{"compound": "amorphous InGaZnO4 of low density (5.53 g/cm³)", "system": "O atom (bonded to 2 In, 1 Ga and 1 Zn; 3.56 Å from the defect) at an O vacancy (charge +2; the missing O was bonded to 3 In and 1 Ga; nearest metals In at 1.7 Å, Ga at 2.5 Å, In at 2.5 Å, In at 2.6 Å and Zn at 3.0 Å)", "method": "LAK on r2SCAN geometries", "remark": "such values missed their lab check; a learned potential made the glass; includes a lasting rearrangement of the glass", "NQCC C_Q for ¹⁷O [MHz]": 1.80}